First-principles data

ScAl7N8 [Cm], Pt on Al's site, an ordered alloy, on the 2a site with 4 N neighbours at a mean 1.91 Å by DFT-r2SCAN → shortest Pt–N bond length, q = -2 2.08 angstrom, Δr(Pt) from the lattice site, q = -2 0.54 angstrom, shortest Pt–N bond length, q = -3 2.13 angstrom, Δr(Pt) from the lattice site, q = -3 0.60 angstrom